DFT results

We ran r2SCAN + SOC on holes in AgInS2 (space group R-3m) (remark: The undoped crystal's own electrons and holes change the coefficient by 10 μV/K or more up to 10¹⁹ per cm³ at 600 K and up to 10²⁰ at 900 K, and the second set's often at heavier doping and lower temperature too. Those values, of which some even have their sign reversed, hang on the gap, and on giving electrons and holes the same relaxation time. r2SCAN usually makes a gap too narrow. HSE06 gives these bands a gap of 0.90 eV) and found that its S (900 K, doping 1e+18 cm⁻³) is -2 μV/K, its S (900 K, doping 1e+19 cm⁻³) is 53 μV/K, its S (900 K, doping 1e+20 cm⁻³) is 314 μV/K and its S (900 K, doping 1e+21 cm⁻³) is 204 μV/K.

We ran HSE06 on n-type carriers in NaCl-type TbAs and found that its S (900 K, doping 1e+18 cm⁻³) is -13 μV/K, its S (900 K, doping 1e+19 cm⁻³) is -13 μV/K, its S (900 K, doping 1e+20 cm⁻³) is -17 μV/K and its S (900 K, doping 1e+21 cm⁻³) is -36 μV/K.